Computed values

[scalar-relativistic r2SCAN] isolated neutral Na–P atom pair, for the lowest-energy unrestricted determinant found: net number of unpaired electrons at 0.1 Å = 2, net number of unpaired electrons at 0.125 Å = 2, net number of unpaired electrons at 0.15 Å = 2, net number of unpaired electrons at 0.2 Å = 0.00, net number of unpaired electrons at 0.25 Å = 0.00, net number of unpaired electrons at 0.3 Å = 0.00
[scalar-relativistic r2SCAN] isolated neutral Rb–Os atom pair, for the lowest-energy unrestricted determinant found: net number of unpaired electrons at 1.4 Å = 1, net number of unpaired electrons at 1.5 Å = 1, net number of unpaired electrons at 1.6 Å = 1, net number of unpaired electrons at 1.8 Å = 1, net number of unpaired electrons at 2 Å = 1, net number of unpaired electrons at 2.2 Å = 3